[hybrid DFT (HSE06)] In3Al2GaP3As3 in P31m (remark: doubtful: it includes the strain energy of another functional's geometry): energy of mixing from InGaPAs and InAlPAs in the P3m1 structure = 0.004 meV/atom
[hybrid DFT (HSE06)] In3AlGa2P3As3 in P31m (remark: doubtful: it includes the strain energy of another functional's geometry): energy of mixing from InGaPAs and InAlPAs in the P3m1 structure = -0.200 meV/atom